DFT results

C17H11LaO11 (P-1, no. 2) / r2SCAN with spin–orbit coupling / VB spin splitting 0.00 meV / VB spin-splitting coefficient α 0.00 eV Å / spin-orbit-induced spin splitting in the conduction band 0.00 meV / SOC-induced spin-splitting parameter α (conduction band) 0.00 eV Å
vacancy-ordered double perovskite Cs2TiBr6 / r2SCAN with spin–orbit coupling / VB spin splitting 0.00 meV / VB spin-splitting coefficient α 0.00 eV Å / spin-orbit-induced spin splitting in the conduction band 0.00 meV / SOC-induced spin-splitting parameter α (conduction band) 0.00 eV Å
SrTi2O5 (C2) / r2SCAN with spin–orbit coupling / VB spin splitting 0.00 meV / spin-orbit-induced spin splitting in the conduction band 0.00 meV
Sr2YAsO6 (R-3, no. 148) / r2SCAN with spin–orbit coupling / VB spin splitting 0.00 meV / VB spin-splitting coefficient α 0.00 eV Å / spin-orbit-induced spin splitting in the conduction band 0.00 meV / SOC-induced spin-splitting parameter α (conduction band) 0.00 eV Å